Computed values

gaseous CrO2Et2, name: diethyldioxochromium by CCSD(T)//ωB97X-D3(BJ) (remark: not checked against measurements) => EA (adiabatic) 2.34 eV
gaseous GaMe2(OAc), name: (acetato)dimethylgallium by CCSD(T)//ωB97X-D3(BJ) (remark: not checked against measurements; the ion is at best metastable) => adiabatic EA with rearrangement of the anion -0.16 eV, anion VDE (rearranged anion structure) 1.75 eV
gaseous Cr(CO)2, name: dicarbonylchromium by PBE0-D3(BJ)//ωB97X-D3(BJ) (remark: a ground state's spin is unsure) => EA (adiabatic) 0.77 eV
gaseous As(NEt2)2, name: bis(diethylamido)arsenic by ωB97M-V//ωB97X-D3(BJ) (remark: not checked against measurements) => EA (adiabatic) 0.89 eV
gaseous MoO2, name: molybdenum dioxide by r2SCAN-D4//ωB97X-D3(BJ) => EA (adiabatic) 1.97 eV
gaseous WCl4(NCMe), name: (acetonitrile)tetrachlorotungsten by ωB97M-V//ωB97X-D3(BJ) (remark: not checked against measurements) => adiabatic EA with rearrangement of the anion 2.18 eV